DFT results

* KLa2TaO6 [C2/m]: r²SCAN single-axis rms displacement u_rms (K, 0 K) 0.057 Å, single-axis rms displacement u_rms (La, 0 K) 0.032 Å, single-axis rms displacement u_rms (Ta, 0 K) 0.028 Å, single-axis rms displacement u_rms (O, 0 K) 0.059 Å